Computed values

* BiNb2SbS4 (P-3m1, No. 164), under biaxial strain of +1% in the (0001) plane, other dimensions fixed: PBE (remark: doubtful) density of electronic states g(E) within roughly 0.2 eV on either side of the Fermi level 0.232 states/eV per atom
* aluminum: AM05 density of electronic states g(E) within roughly 0.2 eV on either side of the Fermi level 0.378 states/eV per atom, average electron speed at the Fermi level 14.78 10⁵ m/s
* zirconium monotelluride (F-43m, No. 216): revTPSS density of electronic states g(E) within roughly 0.2 eV on either side of the Fermi level 1.582 states/eV per atom, average electron speed at the Fermi level 2.458 10⁵ m/s, total-energy difference E − E_Pnma 976.1 meV atom⁻¹
* HfSiGe2 (P-4m2): PBE density of electronic states g(E) within roughly 0.2 eV on either side of the Fermi level 0.443 states/eV per atom, average electron speed at the Fermi level 3.179 10⁵ m/s
* NiCuAl2 (P2/m, No. 10): PBEsol density of electronic states g(E) within roughly 0.2 eV on either side of the Fermi level 0.359 states/eV per atom, average electron speed at the Fermi level 6.752 10⁵ m/s
* Zn2Ge (Fd-3m, No. 227): PBE density of electronic states g(E) within roughly 0.2 eV on either side of the Fermi level 0.346 states/eV per atom
* PtIr3GeSi3 (Pm, No. 6): PBEsol density of electronic states g(E) within roughly 0.2 eV on either side of the Fermi level 0.253 states/eV per atom
* germanium telluride (F-43m, No. 216): AM05 density of electronic states g(E) within roughly 0.2 eV on either side of the Fermi level 0.169 states/eV per atom, average electron speed at the Fermi level 3.222 10⁵ m/s